Calculated properties

IrMgRbCl₆ (P312), neutral interstitial Kr, 27-atom supercell, referenced to the pure elements; DFT (r2SCAN); formation energy 0.51 eV